compound, system, method, remark, result
H2O2* → 2 OH* on CH3C-precovered Rh(111) (6.0 CH3C/nm²), 1.01 nm² cell, harmonic transition-state theory on RPBE//rev-vdW-DF2, -, "decadic logarithm of the forward rate coefficient in s⁻¹ at 200 °C 11.1; decadic logarithm of the forward rate coefficient in s⁻¹ at 300 °C 11.4; decadic logarithm of the forward rate coefficient in s⁻¹ at 400 °C 11.7; lg(k_rev/s⁻¹) at 300 °C, site-normalised, unit coverages -6.4"
Al(CH3)I* → Al(CH3)* + I* on Mo(111), -, harmonic transition-state theory on r²SCAN+rVV10//rev-vdW-DF2, "the same calculation in rev-vdW-DF2 missed its lab check on barriers; no saddle, as the path falls straight to the products", "decadic logarithm of the forward rate coefficient in s⁻¹ at 200 °C 13.0; decadic logarithm of the forward rate coefficient in s⁻¹ at 300 °C 13.1; decadic logarithm of the forward rate coefficient in s⁻¹ at 400 °C 13.1; lg(k_rev/s⁻¹) at 300 °C, site-normalised, unit coverages 6.9"
formation of SiI2N(C(CH3)(NCH(CH3)2))(CH(CH3)2)* and I* from SiI3N(C(CH3)(NCH(CH3)2))(CH(CH3)2)* on the CoSi(100) surface terminated by Co and Si atoms, -, harmonic transition-state theory on RPBE//rev-vdW-DF2, "an adsorbate has partly split; a lower, chelated state may have been missed; only an estimate, as no saddle converged", decadic logarithm of the forward rate coefficient in s⁻¹ at 200 °C 11.1; decadic logarithm of the forward rate coefficient in s⁻¹ at 300 °C 11.3; decadic logarithm of the forward rate coefficient in s⁻¹ at 400 °C 11.4
RuO(OH)* → RuO2* + H* on Ru(10-15), -, harmonic transition-state theory on RPBE//rev-vdW-DF2, -, "decadic logarithm of the forward rate coefficient in s⁻¹ at 200 °C 5.9; decadic logarithm of the forward rate coefficient in s⁻¹ at 300 °C 7.2; decadic logarithm of the forward rate coefficient in s⁻¹ at 400 °C 8.1; lg(k_rev/s⁻¹) at 300 °C, site-normalised, unit coverages 3.9"
bond scission of adsorbed SiCl3CH3 that gives CH3* and SiCl3* on Si-terminated MoSi2(112) with the tetragonal crystal structure, -, harmonic transition-state theory on optB88-vdW//rev-vdW-DF2, "the same calculation in rev-vdW-DF2 missed its lab check on barriers; a lower path, on which other bonds change too, may exist", "decadic logarithm of the forward rate coefficient in s⁻¹ at 200 °C -5.9; decadic logarithm of the forward rate coefficient in s⁻¹ at 300 °C -2.8; decadic logarithm of the forward rate coefficient in s⁻¹ at 400 °C -0.6; lg(k_rev/s⁻¹) at 300 °C, site-normalised, unit coverages -11.9; common logarithm of the reaction probability per molecule striking the surface from the gas at 300 °C -14.5"
elementary step CH3CH(CH3)NCHCHNC(CH3)CH3* → CH3CH(CH3)NCHCHNC(CH2)CH3* + H* at the Al/Ni-terminated (110) surface of NiAl, -, harmonic transition-state theory on rev-vdW-DF2, this method missed its lab check on barriers, "decadic logarithm of the forward rate coefficient in s⁻¹ at 200 °C 5.1; decadic logarithm of the forward rate coefficient in s⁻¹ at 300 °C 6.4; decadic logarithm of the forward rate coefficient in s⁻¹ at 400 °C 7.4; lg(k_rev/s⁻¹) at 300 °C, site-normalised, unit coverages 7.6"
the reaction HfHCl* → HfH* + Cl* on Hf/N-terminated HfN(100), -, harmonic transition-state theory on optB88-vdW//rev-vdW-DF2, the same calculation in rev-vdW-DF2 missed its lab check on barriers; the program warned about an electronic state, "decadic logarithm of the forward rate coefficient in s⁻¹ at 200 °C 1.3; decadic logarithm of the forward rate coefficient in s⁻¹ at 300 °C 3.3; decadic logarithm of the forward rate coefficient in s⁻¹ at 400 °C 4.7; lg(k_rev/s⁻¹) at 300 °C, site-normalised, unit coverages 10.4"
bond scission in adsorbed N2H4 to give 2 NH2* on Ir(211), -, harmonic transition-state theory on RPBE//rev-vdW-DF2, -, "decadic logarithm of the forward rate coefficient in s⁻¹ at 200 °C 12.8; decadic logarithm of the forward rate coefficient in s⁻¹ at 300 °C 12.9; decadic logarithm of the forward rate coefficient in s⁻¹ at 400 °C 13.1; lg(k_rev/s⁻¹) at 300 °C, site-normalised, unit coverages -9.1; common logarithm of the reaction probability per molecule striking the surface from the gas at 300 °C 0.0"
reaction Al(CH3)3* → Al(CH3)2* + CH3* on Al-terminated θ-CuAl2(001) precovered with 2.2 dmap per nm², "1.83 nm² cell, dmap: 1-dimethylamino-2-propoxide", harmonic transition-state theory on optB88-vdW//rev-vdW-DF2, "the same calculation in rev-vdW-DF2 missed its lab check on clean surfaces' barriers; the surface itself rearranges; the layer rearranges into a higher form than its reference, and a lower one may exist; getting through the layer probably has a higher barrier; may be too fast, as any rise to the separated fragments isn't counted", "decadic logarithm of the forward rate coefficient in s⁻¹ at 200 °C 1.2; decadic logarithm of the forward rate coefficient in s⁻¹ at 300 °C 3.2; decadic logarithm of the forward rate coefficient in s⁻¹ at 400 °C 4.5; base-10 logarithm of the reaction probability per incident gas molecule at 300 °C, if not blocked by the layer -4.4"
reaction cyclo[CH(SiH3)CHCHCHCH]* → cyclo[CH(SiH2)CHCHCHCH]* + H* on Si-terminated TiSi(210) (axes b < c < a), -, harmonic transition-state theory on r²SCAN+rVV10//rev-vdW-DF2, the same calculation in rev-vdW-DF2 missed its lab check on barriers, "decadic logarithm of the forward rate coefficient in s⁻¹ at 200 °C 11.5; decadic logarithm of the forward rate coefficient in s⁻¹ at 300 °C 11.8; decadic logarithm of the forward rate coefficient in s⁻¹ at 400 °C 12.0; lg(k_rev/s⁻¹) at 300 °C, site-normalised, unit coverages 10.8; common logarithm of the reaction probability per molecule striking the surface from the gas at 300 °C 0.0"
CoH(PF3)4(a) → CoH(PF3)3(a) + PF3(a) at the Si-terminated CoSi2(111) surface, -, harmonic transition-state theory on RPBE//rev-vdW-DF2, "the reactant is unbound in this method, so this means little", decadic logarithm of the forward rate coefficient in s⁻¹ at 200 °C -4.8; decadic logarithm of the forward rate coefficient in s⁻¹ at 300 °C -1.5; decadic logarithm of the forward rate coefficient in s⁻¹ at 400 °C 0.8
SiI2* → SiI* + I* on the Si-terminated Mo3Si(110) surface, -, harmonic transition-state theory on optB88-vdW//rev-vdW-DF2, "the same calculation in rev-vdW-DF2 missed its lab check on barriers; no saddle, and the path may rise further", "decadic logarithm of the forward rate coefficient in s⁻¹ at 200 °C 12.0; decadic logarithm of the forward rate coefficient in s⁻¹ at 300 °C 12.1; decadic logarithm of the forward rate coefficient in s⁻¹ at 400 °C 12.1; lg(k_rev/s⁻¹) at 300 °C, site-normalised, unit coverages 12.7; common logarithm of the reaction probability per molecule striking the surface from the gas at 300 °C 0.0"